First-principles data

Pca2_1 Hf₀.₅Zr₀.₅O₂(001) ferroelectric capacitor with Si-terminated MoSi₂(001) electrodes under short-circuit boundary conditions, 8 cation planes thick, ordered alloy, tetragonal MoSi2 strained to fit the film, abrupt single-domain model, polarization counted from cubic fluorite, polarized from bottom to top, with one O moved from the film's outermost layer into the electrode at the bottom interface, one per 53 Å², neutral cell by r2SCAN+rVV10 (remark: not checked against measurements) → number of electrons donated by the defect to the bottom electrode's own atoms (Bader analysis) -0.39, ΔNe (Bader, defect to top electrode's own atoms) 0.08, Bader charge of the moved O -1.58 e, depth of the moved O past the electrode's first metal plane 2.17 Å
gas-phase dissociation W(CO)4(NCMe)⁺ → W(CO)3(NCMe)⁺ + CO, NCMe: acetonitrile by ωB97M-V//ωB97X-D3(BJ) (remark: not checked against measurements; far from the other functionals) → dissociation energy (T = 0 K) 1.58 eV
aqueous [VOF3(OH)(H2O)]⁻, octahedral, singlet by ωB97M-V/SMD//B3LYP-D4 with 12 explicit outer waters → total charge on the outer waters from IAO population analysis -0.14 e
(101̄0) face of GaN with no preadsorbed species, etch step CH3F(g) → CH3 (on 1 N) + F (on 1 Ga) (CH3F breaking its C-F bond), 0.99 nm² cell by r2SCAN+rVV10 → calculated Eg of the thin slab before reaction, surface states included 1.92 eV, calculated electronic band gap of the thin slab in the transition structure, with surface states included 1.70 eV, calculated post-reaction thin-slab bandgap (products adsorbed, surface states included) 1.99 eV
an isolated pair of neutral Cd and Ba atoms, lowest electronic state found by scalar-relativistic r2SCAN → highest occupied molecular orbital energy at a separation of 2.4 Å -2.42 eV, highest occupied molecular orbital energy at a separation of 2.6 Å -2.92 eV, highest occupied molecular orbital energy at a separation of 2.8 Å -2.92 eV, highest occupied molecular orbital energy at a separation of 3 Å -2.78 eV, highest occupied molecular orbital energy at a separation of 3.25 Å -2.62 eV, highest occupied molecular orbital energy at a separation of 3.5 Å -2.99 eV
interstitial O at the WSi₂(110)/TaN(0001) coincidence interface (tetragonal WSi₂, Ta-terminated WC-type TaN), one solute atom per 0.71 nm², matched at 4:9 surface cells, rotated by 0.2°, TaN strained by 3.1% and 2.3% by PBEsol (remark: the same calculation in r2SCAN missed its lab check; an idealized interface, with no sites tried inside the TaN; the conductor would break within itself first) → Rice-Wang change in cleavage work per impurity atom (negative when embrittling), impurity left on the WSi₂ side of the cleaved interface -0.53 eV
gas-phase reaction Si(OCH3)3(CH2CH2CH3) + Si(NH2)4 → Si(NH2)(OCH3)2(CH2CH2CH3) + Si(NH2)3(OCH3), second reactant: a molecular model of an amino group; surface modeled: silicon nitride by PW6B95-D3(BJ)//ωB97X-D3(BJ) (remark: not checked against measurements) → ΔHr(T = 298 K) 1.7 kJ mol⁻¹
Rh (elemental rhodium) (space group Fm3̄m, No. 225), cleavage fracture on (100) planes, cut between atomic planes 1.90 Å apart by r2SCAN → areal density of broken bonds 55.4 per nm², longitudinal elastic constant normal to the plane 450 GPa